According to DFT (r2SCAN), a neutral Na self-interstitial in trigonal Na2RhF6 (P-31m, No. 162) (27-site supercell) has a largest shift of a host atom of 1.881 Å.

At the DFT (r2SCAN) level, a neutral N self-interstitial in orthorhombic Ti3GeN (Cmcm, No. 63) (30-site supercell) shows a largest shift of a host atom of 0.429 Å.

At the DFT (r2SCAN) level, a neutral Sb self-interstitial in rhombohedral InGa5Sb6 (R3, No. 146) (24-site supercell) shows a largest shift of a host atom of 2.203 Å.

At the hybrid DFT (HSE06) level, a neutral As monovacancy in monoclinic NaSeAsS (Cc, No. 9) (32-site supercell) shows a largest shift of a host atom of 1.428 Å.

According to DFT (r2SCAN), neutral O at an interstitial site in hexagonal Au2Zn3Sn2 (P6_3/mmc, No. 194) (42-site supercell) has a largest shift of a host atom of 0.280 Å.

According to DFT (PBEsol), a neutral F interstitial in Fr2NiF6 (Fm-3m) (36-atom cell) has a largest shift of a host atom of 0.041 Å.

According to r2SCAN+D3(BJ), a neutral Se self-interstitial in trigonal Ga8TeSe5S2 (P3m1, No. 156) (48-site supercell) has a largest shift of a host atom of 1.712 Å.

According to DFT (r2SCAN), a neutral Mo vacancy in Ti6Mo2SiC3 (C2) (24-atom cell) has a largest shift of a host atom of 2.219 Å.